Simulation summary

ScSe3 (Cmcm); optB86b-vdW; density: 5.54 g/cm3; energy above the convex hull of competing phases: 34 meV atom⁻¹; density of states at the Fermi energy: 0.19 per eV per atom
GePo2O6 (P21/c); r²SCAN; density: 7.48 g/cm3; energy above the convex hull of competing phases: 54 meV atom⁻¹; crystal binding energy relative to isolated atoms: 4.05 eV/atom